First-principles data

When an O atom (bonded to 2 Ga and 2 Zn at 1.82 to 2.27 Å) in amorphous InGaZnO4 (defect-free quenched configuration #2) is calculated with HSE06 on r²SCAN geometries (remark: such values missed their lab check; a learned potential made the glass), the nuclear quadrupole coupling constant C_Q of ¹⁷O is 4.40 MHz.